{"formula": "Dy4Fe13B4", "sg": "Cmmm, no. 65", "xc": "DFT-PBE", "cell length a [Å]": 12.23, "cell length b [Å]": 12.24, "c-axis length [Å]": 3.955}